First-principles data

Within PBEsol ΔSCF on r2SCAN+rVV10 geometries, a surface Mo atom (bonded to 10 Mo, and to O and C of the adsorbate; level with the adsorbate-free surface's top heavy atom; one of 3 alike) beside intact adsorbed Cr(CO)6 on clean Mo(110) (coverage 0.89 per nm²) (remark: its lab check passed, but had no case like this) is found to have a Mo 3d5/2 binding energy (referenced to the Fermi level, calibrated to one measured line) of 227.85 eV and a ΔBE(Mo 3d5/2) vs. the substrate peak of -0.05 eV.